First-principles data

When Mn13Si11N24 (P-4) is calculated with r2SCAN meta-GGA, the bulk modulus B is 189 GPa. When monoclinic Cu12Fe17RuO40 (#12) is calculated with r2SCAN meta-GGA, the bulk modulus B is 173 GPa. We ran r2SCAN meta-GGA on Ti7CrGa4 (P63/mmc) and found that its bulk modulus B is 118 GPa. When orthorhombic TlCuSiTe3 (#17) is calculated with r2SCAN+rVV10, the bulk modulus B is 41 GPa. We ran DFT (PBEsol) on orthorhombic LiNbFe2P2 (#51) and found that its bulk modulus B is 169 GPa. When Cs3RbPb2Sn2 (P23) is calculated with r2SCAN+rVV10, the bulk modulus B is 12 GPa. When tetragonal CaCl2F8 (#124) is calculated with r2SCAN+rVV10, the bulk modulus B is 21 GPa. We ran r2SCAN meta-GGA on CaBiGaB2O7 (Cmm2) and found that its bulk modulus B is 153 GPa. When gamma-SeO2 is calculated with r2SCAN+rVV10, the bulk modulus B is 31 GPa. We ran r2SCAN+U+rVV10 on CoCrF7 (P1) and found that its bulk modulus B is 25 GPa. When monoclinic BiSe2 (#12) is calculated with r2SCAN+rVV10, the bulk modulus B is 24 GPa. When cubic Ta6ReAu (#200) is calculated with r2SCAN meta-GGA, the bulk modulus B is 237 GPa. We ran r2SCAN+rVV10 on trigonal B2OS2 (#164) (no spin) and found that its bulk modulus B is 56 GPa. We ran r2SCAN meta-GGA on BiOF (Pbcm) and found that its bulk modulus B is 60 GPa. When NbFe12Co3Be32 (I-4m2) is calculated with r2SCAN meta-GGA, the bulk modulus B is 153 GPa. When monoclinic MgCr3S4 (#15) is calculated with r2SCAN meta-GGA, the bulk modulus B is 74 GPa.